DFT results

| compound | case | theory | remark | result |
|---|---|---|---|---|
| isolated Mn⁰–Ir⁰ atom pair | lowest electronic state found, head-on collision, by centre-of-mass energy | scalar-relativistic ωB97M-V | not checked against measurements; lacks spin-orbit coupling, which matters here | r_min at 1 eV 1.795 angstrom; r_min at 3 eV 1.688 angstrom; r_min at 10 eV 1.491 angstrom; r_min at 30 eV 1.290 angstrom; r_min at 100 eV 1.063 angstrom |
| isolated Ga⁰–Pt⁰ atom pair | lowest electronic state found, head-on collision, by centre-of-mass energy | scalar-relativistic CCSD(T) | not checked against measurements; lacks spin-orbit coupling, which matters here | r_min at 1 eV 1.747 angstrom; r_min at 3 eV 1.688 angstrom; r_min at 10 eV 1.557 angstrom; r_min at 30 eV 1.374 angstrom; r_min at 100 eV 1.133 angstrom |
| isolated Al⁰–Fe⁰ atom pair | lowest electronic state found, head-on collision, by centre-of-mass energy | scalar-relativistic ωB97M-V | not checked against measurements | r_min at 1000 eV 0.4383 angstrom; r_min at 3000 eV 0.2897 angstrom |
| isolated Ar⁰–Sn⁰ atom pair | lowest electronic state found, head-on collision, by centre-of-mass energy | scalar-relativistic CCSD(T) | not checked against measurements | r_min at 1 eV 2.348 angstrom; r_min at 3 eV 2.058 angstrom; r_min at 10 eV 1.733 angstrom; r_min at 30 eV 1.439 angstrom; r_min at 100 eV 1.111 angstrom; r_min at 300 eV 0.834 angstrom |